{"formula": "amorphous indium-gallium oxide (3:1 In:Ga)", "case": "O atom (bonded to 2 In and 1 Ga; 2.51 Å from the defect) at interstitial H (charge -1; as a hydroxyl; nearest metals In at 2.5 Å, Ga at 2.7 Å, In at 2.8 Å, In at 2.8 Å and In at 3.1 Å)", "xc": "r2SCAN meta-GGA", "remark": "not checked against measurements; a learned potential made the glass; metals trap two of the electrons, and in HSE06 such forms are almost never as stable as charge +1; without the cell's charged background, about 0.2 eV higher per unit of positive charge; with the core hole its sign may differ", "initial-state O 1s core-level binding energy shift relative to the O average in the defect-free film [eV]": -0.28, "initial-state ΔBE(O 1s) vs. the same atom without the defect [eV]": -0.15}
{"formula": "CH3C(CH3)NH adsorbed on the (100) facet of NiAl with Al as the terminating layer", "xc": "RPBE//rev-vdW-DF2", "remark": "the same calculation in rev-vdW-DF2 missed its lab check on binding energies", "ΔG_ads (harmonic approximation, 200 °C, 10 Pa) [eV]": -0.02, "ΔG_ads (harmonic approximation, 300 °C, 10 Pa) [eV]": 0.28, "ΔG_ads (harmonic approximation, 400 °C, 10 Pa) [eV]": 0.57}
{"formula": "Co in fcc Cu: grain-boundary diffusion, Σ9 (114)[1-10] symmetric tilt", "xc": "r2SCAN meta-GGA", "remark": "this method missed its lab check", "Co_Cu–V_Cu pair migration barrier along [1-10] [eV]": 0.61, "Co_Cu–V_Cu pair migration barrier along [22-1] [eV]": 0.71, "Co interstitial/interstitialcy migration energy, [1-10] direction [eV]": 0.53, "Co interstitial/interstitialcy migration energy, [22-1] direction [eV]": 0.63}
{"formula": "amorphous In-Ga-Zn oxide (In:Ga:Zn = 5:1:6)", "case": "O atom (bonded to 1 Ga and 2 Zn at 1.84 to 2.03 Å), defect-free, quenched sample 7", "xc": "LAK on r²SCAN geometries", "remark": "such values missed their lab check; a learned potential made the glass", "NQCC C_Q for ¹⁷O [MHz]": 2.27}
{"formula": "Hf2Si2O5N2 in the amorphous state", "case": "reaction Hf-O + HCl → Hf-Cl + H-O of one molecule with one Hf-O bond, for cleavage of one typical 2.33 Å bond between the attacked Hf center with 5 O and 3 N ligands and a leaving O shared by 1 Si and 2 Hf at 92 and 100 degrees to that bond", "xc": "r²SCAN+rVV10", "remark": "a learned potential made the glass", "computed zone-center band gap of the bare supercell before adding the molecule [eV]": 3.65}
{"formula": "zinc blende ZnS(110), unpassivated", "case": "etch step HF(g) → F (on 1 Zn) + H (on 1 S), with the surface's Zn-S parted (HF splitting its H-F bond, starting over Zn and S), 1.22 nm² supercell", "xc": "HSE06-D3(BJ)//r²SCAN+rVV10", "remark": "not checked against measurements", "adsorption energy before reaction (negative if bound) [eV]": -0.55, "reaction energy ΔE for the same dissociation step (most stable product found relative to the isolated reactants, possibly bonded differently than in the equation) [eV]": 0.26}
{"formula": "pristine (0001) facet of β-phase Si3N4", "case": "Mo atom (in C5MoO5; bonded to 5 C, and to N and Si of the surface) of reacted Mo(CO)6 (split into C5MoO5 (on N and Si) and CO (on N and Si)), adsorbed at an areal density of 0.67/nm²", "xc": "r²SCAN ΔSCF on r²SCAN+rVV10 geometries", "remark": "not checked against measurements; the surface is metastable, as it has a lower form; other products may be lower; less sure for a transition metal in a compound", "Mo 3d5/2 chemical shift relative to Mo bonded to 6 C in gas-phase hexacarbonylmolybdenum(0) [eV]": -0.87, "initial-state part of the Mo 3d5/2 shift (relative to Mo bonded to 6 C in gaseous hexacarbonylmolybdenum) [eV]": 0.48, "final-state (screening) part of the Mo 3d5/2 shift (relative to Mo bonded to 6 C in gaseous hexacarbonylmolybdenum) [eV]": -1.35}
{"formula": "low-density amorphous structure of InGaZnO4 at 5.53 grams per cubic centimetre", "case": "O atom (neighbours Ga at 1.84 Å (which has 4 O), Zn at 1.89 Å (4 O), Zn at 1.95 Å (4 O)), sample 8, generated by quenching, no defect introduced, smeared by 1 eV, energy axis anchored to the peak position measured for ZnO", "xc": "r²SCAN with a full core hole", "remark": "not checked against measurements; a learned potential made the glass", "σ_peak (O K-edge absorption, 1st of 2 peaks) [Mb]": 1.31, "O K-edge XANES peak height (absolute cross section, 2nd of 2 peaks) [Mb]": 0.40}
{"formula": "a-InGaZnO (In:Ga:Zn = 1:3:6)", "case": "Zn atom (bonded to 4 O; to 5 O without the defect; 2.41 Å from the defect) at an O vacancy (charge +2; the missing O was bonded to 1 Ga and 2 Zn; nearest metals Zn at 2.3 Å, Zn at 2.4 Å, Ga at 2.5 Å, Zn at 2.9 Å and Ga at 3.0 Å)", "xc": "r2SCAN meta-GGA", "remark": "such values missed their lab check; a learned potential made the glass", "⁶⁷Zn NQCC (C_Q) [MHz]": 34.4, "quadrupolar asymmetry": 0.10}
{"formula": "an O vacancy near the interface of amorphous Al2O3 on monolayer WSe2", "case": "4.9 Å into the amorphous Al2O3 from interface 2, at a site bonded to 3 Al", "xc": "HSE06+D3(BJ)", "remark": "one site in one model; a metastable level; this method missed its lab check; includes rebonding", "unrelaxed +1 → 0 transition level above the valence band of monolayer WSe2 [eV]": 2.04, "reorganization energy in the final charge state, q = +1 → 0 [eV]": 1.45, "unrelaxed 0 → +1 transition level above the valence band of monolayer WSe2 [eV]": -0.56, "reorganization energy in the final charge state, q = 0 → +1 [eV]": 1.15, "mass-weighted distortion ΔQ (+1/0) [amu^½ Å]": 5.4}
{"formula": "gaseous TeH(SH)", "case": "name: hydrido(sulfanyl)tellurium", "xc": "binary-encounter-Bethe (BEB) theory on G0W0 levels//ωB97X-D3(BJ)", "remark": "not checked against measurements", "electron impact energy at maximum σ_ion [eV]": 54}
{"formula": "gaseous TiBr4", "case": "name: titanium tetrabromide", "xc": "G0W0@ωB97X-D3(BJ)//ωB97X-D3(BJ)", "remark": "not checked against measurements", "binding energy of occupied level 7, counted from the highest, with levels of like energy grouped [eV]": 24.7}
{"formula": "Ga2O3 in the amorphous state", "case": "O atom (neighbours Ga at 1.83 Å (which has 4 O), Ga at 1.94 Å (5 O), Ga at 2.09 Å (5 O); 1.63 Å from the defect) at an O vacancy (charge +2; the missing O was bonded to 3 Ga; nearest metals Ga at 1.9 Å, Ga at 1.9 Å, Ga at 2.0 Å, Ga at 3.1 Å and Ga at 3.2 Å)", "xc": "HSE06 on r²SCAN geometries", "remark": "such values missed their lab check; a learned potential made the glass", "NQCC C_Q for ¹⁷O [MHz]": 4.97, "quadrupolar asymmetry": 0.20}
{"formula": "O2* dissociation to 2 O* on Rh(111) + 2.5 Me-amd/nm²", "case": "1.57 nm² cell, Me-amd: N,N'-dimethylacetamidinate", "xc": "r²SCAN+rVV10//rev-vdW-DF2", "remark": "not checked against measurements; the slab's lower magnetic state isn't used", "reaction energy at infinite separation of the adsorbed species [eV]": -2.69}
{"formula": "clean Ru(0001)", "case": "band of the C-H stretch of CH3 bonded to N (the higher in wavenumber of 2 such; 2 modes per cell) at the reacting site before the step SiMe3* → SiMe2* + Me* (earlier: SiMe3(NMe2) dissociates at its bond to NMe2), 1.0 nm² surface cell", "xc": "DFT (PBEsol)", "⟨d⟩ of the stretching bonds [Å]": 1.110}
{"formula": "ZnO", "case": "pair made of a Li-on-Zn substitution and an O vacancy, charge 0, spin 1/2, about Cs symmetry, nucleus: Zn with 3 O at 1.93 to 1.94 Å, 3.27 Å from the atom with the most spin", "xc": "PBEsol on HSE06 geometries", "remark": "this charge is never the stable one", "eQV_zz/h (⁶⁷Zn) [MHz]": 43.6, "Voronoi spin population of the atom [electrons]": 0.141}